DFT results

formula; system; method; remark; result
Si; titanium substitutional (TiSi), most stable configuration of each charge state; HSE06 hybrid DFT; -; "lowest principal value of the elastic dipole tensor for q = -1, E_F = E_VBM (positive = expansive) 5.3 eV; elastic dipole P_mid (intermediate eigenvalue, positive for outward expansion of the crystal), charge -1, E_F = VBM 5.3 eV; largest principal value of the elastic dipole tensor in charge state -1 with the Fermi level at the VBM (positive for lattice expansion) 8.1 eV"
elementary step TaI4* + * → TaI3* + I* on TaSi2(10-12) with Si termination; -; r2SCAN+rVV10//rev-vdW-DF2; the same calculation in rev-vdW-DF2 missed its lab check; forward barrier E_a,fwd, referenced to the adsorbed reactant 0.01 eV
gaseous Ru(CO)3(py); name: tricarbonyl(pyridine)ruthenium; ωB97M-V//ωB97X-D3(BJ); -; "C-centred 2p character of the orbital holding the additional electron in the structurally relaxed anion 68 %; N-centred 2p character of the orbital holding the additional electron in the structurally relaxed anion 21 %; excess-electron orbital weight outside the occupied free-atom shells (relaxed anion) 5 %; r.m.s. radius of the attached electron's orbital in the geometry-optimised anion 2.5 Å"
surface reaction Ta(NH2)I2* → TaI2* + NH2* on the N termination of ε-phase TaN(10-11); -; harmonic transition-state theory on rev-vdW-DF2; this method missed its lab check on barriers; "200 °C forward rate constant, log10(k/s⁻¹) 6.2; 300 °C forward rate constant, log10(k/s⁻¹) 7.4; 400 °C forward rate constant, log10(k/s⁻¹) 8.2; common logarithm of the rate constant of the back reaction in s⁻¹ per site, at 300 °C and unit coverages 3.7"